r2SCAN with spin–orbit coupling gives electrons in ZrInCuSe3 [Cmcm] (remark: The undoped crystal's own electrons and holes change the coefficient by 10 μV/K or more up to 10¹⁹ per cm³ at 600 K and up to 10²⁰ at 900 K, and the second set's often at heavier doping and lower temperature too. Those values hang on the gap, and on giving electrons and holes the same relaxation time. r2SCAN usually makes a gap too narrow. HSE06 gives these bands a gap of 0.78 eV) a Seebeck coefficient at 900 K (doping 1e+18 per cm³) of -30 μV/K, a Seebeck coefficient at 900 K (doping 1e+19 per cm³) of -152 μV/K, a Seebeck coefficient at 900 K (doping 1e+20 per cm³) of -288 μV/K and a Seebeck coefficient at 900 K (doping 1e+21 per cm³) of -114 μV/K.
HSE06 with spin–orbit coupling gives holes in omeiite (OsAs2) a Seebeck coefficient at 900 K (doping 1e+18 per cm³) of 681 μV/K, a Seebeck coefficient at 900 K (doping 1e+19 per cm³) of 568 μV/K, a Seebeck coefficient at 900 K (doping 1e+20 per cm³) of 372 μV/K and a Seebeck coefficient at 900 K (doping 1e+21 per cm³) of 185 μV/K.